| crystal | space group | functional | result |
|---|---|---|---|
| YCrB₄ (yttrium chromium boride) | Pbam, orthorhombic | r2SCAN | C44 211 GPa; C55 209 GPa; C66 235 GPa |
| Y-Mg-Zn compound Y₂MgZn | P4/mmm, tetragonal | r2SCAN | C11 103 GPa; C12 8.0 GPa; C13 42.7 GPa; C33 74.7 GPa; C44 49.6 GPa; C66 17.8 GPa |
| La4Bi2O9 | P1 | r2SCAN | C11 97.4 GPa; C12 28.1 GPa; C13 36.5 GPa; C22 115 GPa; C23 44.4 GPa; C33 107 GPa |
| La-Mg-Ir compound La₃Mg₄Ir₄ | Immm, orthorhombic | r2SCAN | C11 118 GPa; C12 78.1 GPa; C13 79.8 GPa; C22 125 GPa; C23 55.9 GPa; C33 127 GPa |
| CsMgPO4 | P21/c | r2SCAN | C44 21.5 GPa; C55 26.6 GPa; C66 11.3 GPa; C15 1.9 GPa; C25 2.8 GPa; C35 1.5 GPa |
| BaSrMnS3 | Pnma | r²SCAN+rVV10 | C44 25.8 GPa; C55 32.5 GPa; C66 29.5 GPa |
| Mg2HfZr | P4mm | r2SCAN | C11 153 GPa; C12 3.3 GPa; C13 37.0 GPa; C33 90.0 GPa; C44 55.1 GPa; C66 6.6 GPa |
| diopside (CaMgSi2O6) | C2/c | r2SCAN | C46 5.8 GPa |